DFT results

| Crystal | Symmetry | System | Theory | Largest displacement magnitude among host-lattice atoms [Å] |
|---|---|---|---|---|
| monoclinic CaIn2SnTe4 | #10 | neutral interstitial Ca, 32-atom cell | r²SCAN | 0.529 |